Computed values

r2SCAN+rVV10 predicts that a Cl atom (bonded to Si) of gaseous chlorosilane (SiH3Cl) (single molecule in vacuum) has a bond length Cl-Si of 2.05 Å.

HSE06 ΔSCF on r2SCAN+rVV10 geometries gives a surface Si atom (bonded to 3 N, and to O of the adsorbate; 1.9 Å below the adsorbate-free surface's top heavy atom) beside adsorbed atomic O on a-Si₃N₄ with 4.3 NH₂/nm² and 4.3 NH/nm² (adsorbed at an areal density of 0.86/nm²) (remark: its lab check passed, but had no case like this; one small patch, and a learned potential made the glass; the surface is metastable, as it has a lower form; a bond of the surface opens) a core-level Si 2p3/2 binding energy (from the vacuum level of the adsorbate-free surface, calibrated to one measured line) of 105.48 eV and a core-level Si 2p3/2 binding-energy shift (relative to the substrate's own line) of 0.21 eV.

transition-state theory on r2SCAN+rVV10 gives the reaction RuO4 → RuO3* + O* on ruthenium (0001) surface with an ordered (2×2) oxygen adlayer in hcp hollows at 1/4 monolayer coverage (lateral cell area 1.01 nm², under 10 Pa of gas) (remark: this method missed its lab check on sticking probabilities; a lower, reacted state exists) a Arrhenius activation energy of the reaction from the adsorbed state (250 °C) of 0.27 eV, a log10 of the prefactor of the reaction from the adsorbed state in s⁻¹ (250 °C) of 13.0, a log10 of the rate constant of the reaction from the adsorbed state in s⁻¹ (250 °C) of 10.4, a log10 of the reverse rate constant in s⁻¹ (250 °C) of 11.0 and a log10 of the forward rate per site in s⁻¹, ignoring the reverse reaction (250 °C) of 4.3.

r2SCAN ΔSCF on r2SCAN+rVV10 geometries gives a C atom (bonded to H and 2 C, and to 3 Rh of the surface) of intact adsorbed MgCp2 on clean Rh(111) surface (adsorbed at an areal density of 1.01/nm²) (remark: its lab check passed, but had no case like this; partly dissociated, with a bond stretched by over 18%; at best metastable, as a reacted form is lower) a core-level C 1s binding energy (from the Fermi level, calibrated to one measured line) of 284.45 eV.

HSE06 on r2SCAN+rVV10 geometries gives polar orthorhombic (Pca21) HfO2 with La on 6.25% of the cation sites and Ta on 6.25% of the cation sites ((001) film at +2% biaxial strain, one quasi-random Hf28La2Ta2O64 cell) (remark: not checked against measurements) a calculated band gap (counting any defect levels) of 5.34 eV.

optB88-vdW//r2SCAN+rVV10 gives the reaction O-[C3H9Si]* + Ru(EtCp)2 → O-Ru(EtCp)* + [C3H9Si]EtCp (Ru(EtCp)2 = bis(ethylcyclopentadienyl)ruthenium) at a full inhibitor layer of (dimethylamino)trimethylsilane (bound by SiMe3(NMe2) + H* → SiC3H9* + C2H7N; 2.7 per nm²) on amorphous Al₂O₃ surface bearing 7.2 OH groups per nm² (1.11 nm² surface unit cell) (remark: not checked against measurements; a higher saddle may lie on the way; from a constrained structure, not a true saddle; one patch of a glass that a learned potential made; the slab has a lower form) a transition-state energy (relative to the separated reactants) of 3.15 eV and an activation barrier (from the adsorbed state) of 4.20 eV.

PBE0-D3(BJ)//ωB97X-D3(BJ) predicts that the ionizing collision of an electron with a free WO₂(NH₂)₂ molecule producing WO(NH₂)₂ + O⁺ + 2e (remark: not checked against measurements) has a thermochemical threshold energy at 0 K of 20.99 eV.

B3LYP-D4/C-PCM gives the second transition state in the aqueous cleavage of the Si-O bond of Si(OH)3-OAl(OH)3⁻ (a cluster model of a silicate of Al) by water (helped by H3PO4) (3 further explicit waters, etchant at 1 mol/L, associative path; at this point: H transfer) a Si-O distance (bond to the leaving group) of 1.899 Å and a magnitude of the imaginary frequency of 617 cm-1.

r2SCAN+rVV10 gives a free-standing (010) film of 8 cation layers cut from polar orthorhombic (Pca21) HfO2 (polar axis c, with 2 H2O taken up on each face per 26 Å² cell) (remark: not checked against measurements) a spacing between cation layers 1 and 2 (counted from the surface, mean of both faces) of 2.300 Å, a spacing between cation layers 2 and 3 (counted from the surface, mean of both faces) of 2.686 Å, a spacing between cation layers 3 and 4 (counted from the surface, mean of both faces) of 2.325 Å and a spacing between cation layers 4 and 5 (counted from the surface, mean of both faces) of 2.687 Å.

HSE06 + Boltzmann transport with a constant mean free path predicts that bcc columbium (r²SCAN geometry) (remark: not checked against measurements) has a transverse orbital magnetoresistance Δρ/ρ (averaged over three axes, with field times mean free path at 100 T nm) of 0.17 %, a transverse orbital magnetoresistance Δρ/ρ (averaged over three axes, with field times mean free path at 1000 T nm) of 8.9 %, a longitudinal orbital magnetoresistance Δρ/ρ (averaged over three axes, with field times mean free path at 100 T nm) of 0.077 % and a longitudinal orbital magnetoresistance Δρ/ρ (averaged over three axes, with field times mean free path at 1000 T nm) of 2.7 %.

one-shot HSE06 on r2SCAN+rVV10 orbitals and geometries gives a freestanding (111)-oriented Hf₀.₅Zr₀.₅O₂ thin film 5 cation layers thick, cut from the ferroelectric orthorhombic Pca2_1 phase (P ∥ c, alternating Hf/Zr planes, 6 H₂O(ads)/45 Å² on each face) (remark: not checked against measurements; includes the effect of the field from its faces' net charge) an excess energy per surface area (mean of both faces, relative to the crystal and free H2O at 0 K) of -0.433 J/m² and an energy relative to the bulk monoclinic (P21/c) phase and free H2O at 0 K of -56.5 meV per cation.

harmonic transition-state theory on r2SCAN+rVV10//rev-vdW-DF2 predicts that CH₃N(C)CHCH* → CH₃N(C)CHC* + H* on Al/Co-terminated CoAl(110) (remark: the same calculation in rev-vdW-DF2 missed its lab check on barriers; the energy of spin polarization is rev-vdW-DF2's; the program warned about an electronic state; the slab's lower magnetic state isn't used) has a log10 of the forward rate constant in s⁻¹ (200 °C) of 11.2, a log10 of the forward rate constant in s⁻¹ (300 °C) of 11.6, a log10 of the forward rate constant in s⁻¹ (400 °C) of 11.9 and a log10 of the backward rate constant in s⁻¹ (300 °C, per site at unit coverages) of 7.2.

RPBE on rescaled r2SCAN geometries predicts that a free-standing 3.04 nm thick (110) film of NiAl (Pm-3m) (15 atomic layers) (remark: not checked against measurements) has an excess energy over the bulk crystal (0 K) of 0.072 eV/atom and an excess energy per nominal surface area (0 K) of 1.44 J/m².

RPBE//rev-vdW-DF2 predicts that the reaction Al(Me-amd)(CH3)2* → Al(CH3)2* + Me-amd* on Cu(111) (Me-amd: N,N'-dimethylacetamidinate) (remark: this method puts whole depositions too far uphill) has a reaction energy (each species adsorbed separately) of 0.21 eV.

DFT (LDA) gives (Mg, V)-codoped w-AlN with Mg on 25% and V on 12.5% of cation sites (0 GPa, Al₃₀Mg₁₂V₆N₄₈ quasirandom supercell, single configuration) (remark: the gap is narrow, which makes responses unsure) a static permittivity perpendicular to c (at fixed strain) of 10.65 and a static permittivity along c (at fixed strain) of 13.85.

scalar-relativistic MP2 predicts that a two-atom system of uncharged Ne and Sb in free space (lowest state found, E(AB) − E(A) − E(B)) (remark: not checked against measurements) has an interaction energy (0.5 Å apart) of 1002.5 eV, an interaction energy (0.6 Å apart) of 570.7 eV, an interaction energy (0.7 Å apart) of 348.4 eV, an interaction energy (0.8 Å apart) of 223.7 eV, an interaction energy (0.9 Å apart) of 143.8 eV and an interaction energy (1 Å apart) of 90.27 eV.